| Compound | Space group | Method | Curie temperature [K] | Spin wave stiffness [meV Å²] | Exchange stiffness [pJ/m] |
|---|---|---|---|---|---|
| CaSnRuO6 | #163 | r2SCAN | 178 | 169 | 1.1 |